First-principles data

* reaction RuO(EtCp)* → RuO* + (EtCp)* on Ru(10-15): rev-vdW-DF2 (remark: the barrier may be too low, as DFT didn't follow the whole path) Ru-C separation at the saddle point for the dissociating bond 2.59 Å, ν_imag of the transition state (magnitude, slab frozen) 60 cm⁻¹, transition-state net Bader charge of the adsorbate -0.93 e, ZPE difference between transition state and initial state 0.05 eV